First-principles data

| crystal | space group | functional | remark | E_form [eV/atom] |
|---|---|---|---|---|
| Pt3Se4Te2 | P3m1 | r2SCAN+rVV10 | doubtful: it includes the strain energy of another functional's geometry | -0.4 |
| PbSnO₃ | C2/m, monoclinic | r2SCAN | doubtful: it includes the strain energy of another functional's geometry | -1.6 |
| Ba₄SbAs | Cmcm, orthorhombic | r2SCAN | - | -1.1 |
| Ta₃NbV₄Al₄ | Pmm2, orthorhombic | optB86b-vdW | doubtful: it includes the strain energy of another functional's geometry | -0.2 |
| CaTiIr₂ | P4/mmm, tetragonal | PBEsol | - | -0.6 |
| YSc₂Ni₃ | P4/mmm, tetragonal | HSE06 | doubtful: it includes the strain energy of another functional's geometry | -0.4 |
| CsKLi₂O₂ | Cm, monoclinic | N12 | - | -1.3 |
| Ba₂TaNbO₆ | Fm3̄m, cubic | TPSS | doubtful: it includes the strain energy of another functional's geometry | -2.9 |
| InSn | Pm3̄m, cubic | HSE06 | doubtful: it includes the strain energy of another functional's geometry | 0.1 |
| HfTiAg | P4/nmm, tetragonal | r2SCAN+SOC | - | -0.1 |
| Pd₂NiAl₃ | P4/mmm, tetragonal | SOGGA | - | -0.8 |
| CsKCdO₂ | C2/m, monoclinic | r2SCAN | - | -1.2 |